First-principles data

1. Si: the Si(001) surface with 1 Cl, 1 P and 4 H added, structure 3035fd: PBEsol energy referenced to the starting point -4.56 eV